Within rev-vdW-DF2, V3TeSe in Cmcm (remark: doubtful: it relaxed to a cell whose proportions differ from the given one's by over 8%) is found to have a V/N of 18 Å³/atom.